- MnPtCo6 (space group P4/mmm), +1.12% shear strain between [001] and [100]: DFT-PBEsol (remark: not the ground state; doubtful) electronic density of states near the Fermi level (within about 0.2 eV) 1.533 states/eV per atom, spin polarization near E<sub>F</sub> -22.25 %, strain energy 0.642 meV per atom
- BaSrPt2As2 (space group P-3m1), -2% uniaxial strain along [11-20]: PET-OMAD-S (machine-learned potential) strain energy 1.876 meV per atom, uniaxial stress σ (positive in tension) -1.263 GPa
- hexagonal GaVC2 (space group P63mc): RPBE frequency of the lowest Γ-point optical mode (negative values denote imaginary frequencies) 78.58 1/cm
- low cristobalite (SiO<sub>2</sub>): DFT-r2SCAN crystal density 2.312 g/cm³, mean distance to the closest neighbouring atom 1.612 Å, length of lattice vector c 6.932 Å, shortest Si nearest-neighbor distance 1.612 Å; vs experiment: density 2.26 g/cm³ (cristobalite, X-ray density, phase in fly ash sintered at 1200 C, X-ray diffraction), a = 4.973, c = 6.926 Å (α-cristobalite)
- SiSn (space group P6<sub>3</sub>mc): HSE06@PBE calculated energy band gap 0.95 eV
- SnMoS<sub>3</sub>Se (space group P3m1), at 1.5 GPa: B3LYP calculated energy band gap 0.00 eV
- ZnCd3O4 (space group P-43m), -0.5% biaxial strain in the (111) plane: DFT-PBE mean atomic volume 15.6 A^3/atom
- PdNiCu2Sn4 (space group P-3m1), on the lattice of PdNiAu2Sn4: DFT-PBEsol mean distance to the closest neighbouring atom 2.684 Å, average of the 8 shortest interatomic distances from the Cu site 2.753 Å
- tetragonal BaTiO<sub>3</sub>, +1.5% biaxial strain in the (001) plane, other dimensions held: DFT-PBEsol mean distance to the closest neighbouring atom 2.101 Å, shortest O–neighbor distance in the first coordination shell 1.841 Å, longest O–neighbour distance in the first coordination sphere 2.014 Å
- VTaO4 (space group P-4m2), at 4.5 GPa: DFT-PBEsol mean atomic volume 9.6 A^3/atom
- cubic PbTiO<sub>3</sub>: DFT-PBEsol (remark: doubtful) CBM effective mass 0.64 m₀
- In<sub>3</sub>SbP<sub>2</sub> (space group Cc): MACE-MPA-0+D3(BJ) (machine-learned potential) G<sub>Hill</sub> 22.87 GPa, E<sub>Hill</sub> 61.00 GPa, ν<sub>H</sub> 0.334, Vickers hardness H<sub>V</sub> from an empirical formula 3.453 GPa, longitudinal sound velocity v<sub>l</sub> (polycrystalline) 4.210 km/s, polycrystalline transverse sound velocity 2.104 km/s